Calculated properties

When Nb2WMoSe8 (Pmm2) is calculated with rev-vdW-DF2, the N(E) within ~0.4 eV of EF is 0.429 states/eV per atom.
When BeFeCo₂ (Fm3̄m) is calculated with WC (remark: doubtful), the N(E) within ~0.4 eV of EF is 0.563 states/eV per atom and the spin polarization near the Fermi level is 16.57 %.
When Cd₃FeO₄ (Fmmm) is calculated with DFT (PBE) (remark: not the ground state), the N(E) within ~0.4 eV of EF is 0.334 states/eV per atom, the spin polarization near the Fermi level is -52.74 % and the maximum local spin moment is 2.110 Bohr magnetons.
When WReO₆ (Pmma) is calculated with DFT (r2SCAN), the N(E) within ~0.4 eV of EF is 0.130 states/eV per atom.
When a neutral interstitial hydrogen atom in BaSrCa₈ (P4/m) (30-atom host supercell) is calculated with DFT (r2SCAN), the N(E) within ~0.4 eV of EF is 1.094 states/eV per atom.
We ran DFT (PBE) on a neutral Ni-on-As antisite in pyrite-type NiAs2 (Pa-3) (24-atom cell) and found that its N(E) within ~0.4 eV of EF is 0.408 states/eV per atom.
When BeGePAs (R3m) is calculated with DFT (PBE), the N(E) within ~0.4 eV of EF is 0.091 states/eV per atom.
We ran DFT (PBE) on a neutral vacant nitrogen site (next to 4 Hf and 2 Zr) in HfZr₂N₃ (I4/mmm) (30-atom host supercell) and found that its N(E) within ~0.4 eV of EF is 0.334 states/eV per atom.